Calculations on the gas-phase reaction In(allyl) → In + allyl with r²SCAN-D4//PBE0-D3(BJ) (remark: not checked against measurements; spin-orbit coupling is treated only roughly) yield a DH_298 (bond dissociation enthalpy) of 175.0 kJ/mol.
Calculations on the gas-phase reaction InMe2(nPr) → InMe2 + nPr with ωB97M(2)//PBE0-D3(BJ) (remark: not checked against measurements) yield a DH_298 (bond dissociation enthalpy) of 254.4 kJ/mol.
With r²SCAN-D4//PBE0-D3(BJ), we obtain for the gas-phase reaction AlCl2(NH2) → AlCl2 + NH2 (remark: not checked against measurements) a DH_298 (bond dissociation enthalpy) of 424.3 kJ/mol.
Calculations on the gas-phase reaction GeCl3Br → GeCl2Br + Cl with PBE0-D3(BJ) yield a DH_298 (bond dissociation enthalpy) of 357.5 kJ/mol and a reaction entropy at a temperature of 298 K and a pressure of 1 bar of 151 J/(mol K).
Calculations on the gas-phase reaction MoCl5(NMe3) → MoCl5 + NMe3 with CCSD(T)//PBE0-D3(BJ) yield a DH_298 (bond dissociation enthalpy) of 96.0 kJ/mol.
Calculations on the gas-phase reaction Ag(C5Me5) → Ag + C5Me5 with CCSD(T)//PBE0-D3(BJ) (remark: not checked against measurements) yield a DH_298 (bond dissociation enthalpy) of 128.2 kJ/mol.
Calculations on the gas-phase reaction SnH3(NH2) → SnH3 + NH2 with CCSD(T)//PBE0-D3(BJ) (remark: not checked against measurements) yield a DH_298 (bond dissociation enthalpy) of 309.2 kJ/mol.
With r²SCAN-D4//PBE0-D3(BJ), we obtain for the gas-phase reaction Ca(NEt2)2 → Ca(NEt2) + NEt2 (remark: not checked against measurements) a DH_298 (bond dissociation enthalpy) of 265.1 kJ/mol.
With ωB97M-V//PBE0-D3(BJ), we obtain for the gas-phase reaction ScCl2(OSiMe3) → ScCl2 + OSiMe3 (remark: not checked against measurements; unsure, as CCSD(T) disagrees) a DH_298 (bond dissociation enthalpy) of 550.0 kJ/mol, a reaction Gibbs free energy at 298 K and 1 bar of 500 kJ/mol, a reaction Gibbs free energy at 500 K and 1 bar of 464 kJ/mol and a reaction Gibbs free energy at 700 K and 1 bar of 427 kJ/mol.
With PBE0-D3(BJ), we obtain for the gas-phase reaction Y(NMe2)3 → Y(NMe2)2 + NMe2 (remark: not checked against measurements) a DH_298 (bond dissociation enthalpy) of 326.7 kJ/mol and a reaction entropy at a temperature of 298 K and a pressure of 1 bar of 185 J/(mol K).
Calculations on the gas-phase reaction CoCl2(C2H4) → CoCl2 + C2H4 with r²SCAN-D4//PBE0-D3(BJ) (remark: this method missed its lab check) yield a DH_298 (bond dissociation enthalpy) of 72.2 kJ/mol.
With ωB97M-V//PBE0-D3(BJ), we obtain for the gas-phase reaction Cu(nacnac)(PMe3) → Cu(nacnac) + PMe3 (nacnac: N,N'-dimethyl-2,4-pentanediiminato) (remark: this method missed its lab check) a DH_298 (bond dissociation enthalpy) of 135.2 kJ/mol, a reaction Gibbs free energy at 298 K and 1 bar of 88 kJ/mol, a reaction Gibbs free energy at 500 K and 1 bar of 53 kJ/mol and a reaction Gibbs free energy at 700 K and 1 bar of 19 kJ/mol.
With CCSD(T)//PBE0-D3(BJ), we obtain for the gas-phase reaction W(CO)5(NH3) → W(CO)4(NH3) + CO a DH_298 (bond dissociation enthalpy) of 165.4 kJ/mol.
With r²SCAN-D4//PBE0-D3(BJ), we obtain for the gas-phase reaction Zr(NMe2)2 → Zr(NMe2) + NMe2 (remark: not checked against measurements; a ground state's spin is unsure) a DH_298 (bond dissociation enthalpy) of 372.9 kJ/mol.
Calculations on the gas-phase reaction VI2 → VI + I with ωB97M-V//PBE0-D3(BJ) (remark: unsure, as CCSD(T) disagrees) yield a DH_298 (bond dissociation enthalpy) of 301.7 kJ/mol, a reaction Gibbs free energy at 298 K and 1 bar of 264 kJ/mol, a reaction Gibbs free energy at 500 K and 1 bar of 236 kJ/mol and a reaction Gibbs free energy at 700 K and 1 bar of 208 kJ/mol.
Calculations on the gas-phase reaction BMe2(SiH3) → BMe2 + SiH3 with CCSD(T)//PBE0-D3(BJ) (remark: not checked against measurements) yield a DH_298 (bond dissociation enthalpy) of 349.8 kJ/mol.